DFT results

When Pd5SnAs2 (Immm) is calculated with DFT-r2SCAN, the formation enthalpy is -0.4 eV atom⁻¹.
When cubic Ti3Mo5 (Im-3m) is calculated with SevenNet-l3i5 (machine-learned potential) (remark: without LO-TO splitting), the highest phonon wavenumber at q = 0 (without LO–TO splitting) is 248 cm-1.
When PuO (R-3m) is calculated with DFT-HSE06 (remark: doubtful: the cells may be in different spin or electronic states, so their differences needn't come from the stated change), the calculated E_g is 0.4 eV.
We ran DFT-HSE06 on tetragonal Y2Zn2Tl (P4/mbm) (remark: doubtful) and found that its density of states within about 0.2 eV of the Fermi energy is 0.487 states/eV per atom.
When rhombohedral LuNi4Ga2Al (R-3m) is calculated with SG4, the calculated E_g is 0.0 eV.
When orthorhombic W6S3O (Amm2) is calculated with GFN1-xTB (tight binding) (remark: doubtful: it relaxed to a cell whose proportions differ from the given one's by over 8%), the density of states within about 0.2 eV of the Fermi energy is 0.582 states/eV per atom.
We ran DFT-r2SCAN on tetragonal Nb2Rh2InSb (I-42d) and found that its elastic stiffness constant C13 is 124.6 GPa, its elastic stiffness constant C33 is 251.6 GPa, its elastic stiffness constant C44 is 69.24 GPa, its Poisson's ratio ν_H in the Hill approximation is 0.322, its v_L (polycrystal) is 5.371 km s⁻¹ and its polycrystalline transverse sound velocity is 2.750 km s⁻¹.
When monoclinic BiTeSe3 (P21/m) (under an applied pressure of 1.5 GPa) is calculated with BEEF-vdW, the atomic volume is 31 A^3/atom.
When Hf5Zr3Pt2Cu2 (Cm) (at 1.5 GPa) is calculated with DFT-r2SCAN, the maximum first-shell bond length around copper is 3.249 Å and the ΔV/V is -1.057 %.
When 1T-hafnium diselenide (P-3m1) ([0001] axis strained uniaxially by -1.5%) is calculated with HSE06+D3, the calculated E_g is 1.1 eV. When HfSe2 (P-3m1) is measured, the band gap is 1.13 eV (n-type).
We ran DFT-HSE06 on scheelite LuNbO4 (I41/a) (+0.8% biaxial strain in the (001) plane) and found that its calculated E_g is 5.5 eV.
We ran DFT (LDA) on Lu2Ni4InSi3 (P-4m2) and found that its density of states within about 0.2 eV of the Fermi energy is 0.536 states/eV per atom.
When hexagonal VGaO3 (P63/mmc) is calculated with v2-sregTM, the net magnetization is 0.4 Bohr magnetons per atom.
We ran MACE-MPA-0 (machine-learned potential) on orthorhombic AgRhGeS4 (Imma) and found that its incompressibility is 85 GPa.
When tetragonal Cs2ScBr5 (P4/mmm) is calculated with HSE12s (remark: doubtful), the conduction-band effective mass is 2.37 mₑ.
When orthorhombic Co6CuNi5 (Immm) is calculated with DFT-PBEsol, the net magnetization is 1.1 Bohr magnetons per atom.
When hexagonal Ta4SnC2Se (P-6m2) is calculated with DFT-PBEsol, the atomic volume is 15 A^3/atom.
We ran DFT-PBEsol on hexagonal LaF3 (lanthanum trifluoride) (P63/mmc) and found that its median photon energy of the optical transitions is 11.31 eV.
We ran DFT-PBEsol on HfTi3Co2Au2 (Cm) (at 5 GPa) and found that its atomic volume is 15 A^3/atom.
We ran SCAN on rhombohedral NiAl (nickel monoaluminide) (R-3m) (remark: doubtful: it includes the strain energy of another functional's geometry) and found that its energy per atom referenced to the CsCl-type structure is 313.0 meV per atom.
We ran PET-OMat-S (machine-learned potential) on Ti8Co3Cu (C222) and found that its incompressibility is 128 GPa.
We ran DFT-r2SCAN on Sc8Te3Se9 (C2) (+4.5% biaxial strain in the (010) plane, other dimensions held) and found that its calculated E_g is 0.9 eV.
We ran MN12-SX on orthorhombic ordered PbS0.25Se0.5Te0.25 (F222) and found that its median photon energy of the optical transitions is 3.214 eV.
We ran DFT-HSE06 on trigonal Ni2Cu4Al9 (P-3m1) (under an applied pressure of 5 GPa) and found that its calculated E_g is 0.0 eV.